At the r²SCAN + spin-orbit coupling level, triclinic C$_{24}$H$_{16}$Cl$_4$Hg$_2$N$_6$ in P$\bar{1}$ shows a VB spin splitting of 0.00 meV, a valence-band spin-splitting coefficient α of 0.00 eV Å, a conduction-band spin splitting of 0.00 meV and a spin-splitting coefficient α$_{CB}$ of 0.00 eV Å.

At the r²SCAN + spin-orbit coupling level, cubic FrTlCl$_3$ in Fm$\bar{3}$m shows a VB spin splitting of 0.00 meV, a valence-band spin-splitting coefficient α of 0.00 eV Å, a conduction-band spin splitting of 0.00 meV and a spin-splitting coefficient α$_{CB}$ of 0.00 eV Å.